amorphous InGaZnO4 with 6.9 OH per nm², N atom (in C6H18N3Ta; bonded to 2 C and Ta; N-C 1.46 Å, N-Ta 1.94 Å) of the adsorbed product of the step O-H* + O-Ta(NMe2)4* → (O)2Ta(NMe2)3* + HNMe2 (earlier: Ta(NMe2)5 binds at O-H and loses NMe2 as HNMe2), coverage 0.86 per nm²
functional: r2SCAN+rVV10
remark: one small patch, and a learned potential made the glass; the surface is metastable, as it has a lower form; the product may have lower forms
height above the adsorbate-free surface's top heavy atom: 1.4 Å

indium zinc oxide (amorphous, 1 In per 2 Zn), O atom (bonded to 1 In and 3 Zn; 3.52 Å from the defect) at interstitial H (charge +1; as a hydroxyl; nearest metals Zn at 2.4 Å, Zn at 2.4 Å, Zn at 2.5 Å, Zn at 2.6 Å and In at 2.6 Å)
functional: DFT-r2SCAN
remark: such values missed their lab check; a learned potential made the glass; the sign means little, as η is near 1
quadrupole coupling C_Q of ¹⁷O: -1.80 MHz
field-gradient asymmetry η: 0.94

the reaction HfCp2Cl2* → HfCp2Cl* + Cl* on Si-terminated HfSi(210) (axes b < c < a)
functional: RPBE//rev-vdW-DF2
remark: this method puts whole depositions too far uphill
reaction energy (each species adsorbed separately): 0.38 eV

O_i near a-Al2O3 on β-Ga2O3(-201), 0.7 Å into the β-Ga2O3 from interface 1, bonded to 1 Al + 1 Ga + 1 O at charge +1, bonded to 3 Al at charge -2
functional: DFT-HSE06
remark: one site in one model; this method missed its lab check
isotropic O-17 hyperfine coupling of the atom with the most spin (charge state +1): -43.7 MHz

interstitial oxygen in amorphous gallium zinc oxide (Ga:Zn = 1:1), where the defect of charge 0 is a peroxide species, first O coordinated to Ga at 1.93 Å and Zn at 2.02 Å, second to Zn at 1.96 and 1.96 Å
functional: DD-PBE0
remark: a learned potential made the glass; not checked against measurements, and a related check on crystals missed; one site in one model; may include the glass's own relaxation
transition level below conduction band (0/-2): 1.95 eV
transition level above valence band (0/-2): 2.46 eV

gaseous FeCpH(CO)2, name: dicarbonyl(cyclopentadienyl)hydridoiron
functional: binary-encounter-Bethe (BEB) theory on G0W0 levels//ωB97X-D3(BJ)
remark: not checked against measurements
electron-impact ionization rate coefficient (Maxwellian electrons, kT = 2 eV): 6.4e-16 m³/s
electron-impact ionization rate coefficient (Maxwellian electrons, kT = 3 eV): 4.4e-15 m³/s
electron-impact ionization rate coefficient (Maxwellian electrons, kT = 5 eV): 2.7e-14 m³/s
electron-impact ionization rate coefficient (Maxwellian electrons, kT = 10 eV): 1.4e-13 m³/s

AlN(10-10) with 1 ML of NH2 on Al and 1 ML of H on N (1 ML = one per top-layer atom of that element), Cl atom (in Cl3Ti; bonded to Ti; accepting 2 H bonds from N; one of 2 alike) of the adsorbed product of the step N-H* + TiCl4 → N-TiCl3* + HCl, surface coverage 1.08 nm⁻²
functional: r2SCAN ΔSCF on r2SCAN+rVV10 geometries
remark: its lab check passed, but had no case like this; the product may have lower forms
core-level Cl 2p3/2 binding energy (from the vacuum level of the adsorbate-free surface, calibrated to one measured line): 202.09 eV

W(110) (clean surface), Cl atom (in ClOW; bonded to W, and to W of the surface) of reacted WOCl4 (split into ClOW (on W) and 3 × Cl (on W)), surface coverage 0.88 nm⁻²
functional: r2SCAN+rVV10
remark: other products may be lower
bond length Cl-W: 2.37 Å
bond length Cl-W (to the surface): 2.67 Å
height above the adsorbate-free surface's top heavy atom: 2.8 Å

fluorinated α-Al2O3 (0001) surface with an F coverage of 10.2 nm⁻², ligand transfer F* + SiHCl(CH3)2 → H* + SiFCl(CH3)2, which hands H to a top Al atom (originally bonded to 2 O and 2 F), simulation cell with a 1.37 nm² cross-section parallel to the surface
functional: transition-state theory on RPBE//r2SCAN+rVV10
remark: r2SCAN+rVV10 missed its lab check on barriers; the starting site has a lower form
log10 of the rate of crossing the barrier in s⁻¹ (from the gas at 1 Torr, per free site, 150 °C): -12.8
log10 of the rate of crossing the barrier in s⁻¹ (from the gas at 1 Torr, per free site, 250 °C): -10.3
log10 of the rate of crossing the barrier in s⁻¹ (from the gas at 1 Torr, per free site, 350 °C): -8.7

indium gallium oxide (amorphous, 2 In per 1 Ga), O atom (bonded to 3 In; 3.65 Å from the defect) at an O vacancy (charge +2; the missing O was bonded to 2 In and 1 Ga; nearest metals Ga at 2.0 Å, In at 2.0 Å, In at 2.5 Å, In at 3.4 Å and In at 3.4 Å)
functional: HSE06 on r2SCAN geometries
remark: such values missed their lab check; a learned potential made the glass
quadrupole coupling C_Q of ¹⁷O: 5.90 MHz

gaseous Ni(MeCp)F, name: fluoro(methylcyclopentadienyl)nickel
functional: binary-encounter-Bethe (BEB) theory on G0W0 levels//ωB97X-D3(BJ)
remark: not checked against measurements
total electron-impact ionization cross section at 10 eV: 0.176 Å²
total electron-impact ionization cross section at 12 eV: 0.712 Å²
total electron-impact ionization cross section at 15 eV: 2.13 Å²
total electron-impact ionization cross section at 20 eV: 5.60 Å²
total electron-impact ionization cross section at 30 eV: 11.1 Å²
total electron-impact ionization cross section at 50 eV: 16.3 Å²

amorphous Ga-Zn oxide (Ga:Zn = 1:5), Zn atom (bonded to 4 O; 2.53 Å from the defect) at an O vacancy (charge +2; the missing O was bonded to 4 Zn; nearest metals Zn at 1.6 Å, Zn at 1.9 Å, Zn at 2.2 Å, Zn at 2.5 Å and Zn at 3.1 Å)
functional: DFT-r2SCAN
remark: not checked against measurements; a learned potential made the glass; includes a lasting rearrangement of the glass; without the cell's charged background, about 0.2 eV higher per unit of positive charge; with the core hole its sign may differ
initial-state Zn 1s binding-energy shift (relative to its element's mean in the defect-free film): 0.00 eV
initial-state Zn 1s binding-energy shift (relative to the same atom without the defect): -0.14 eV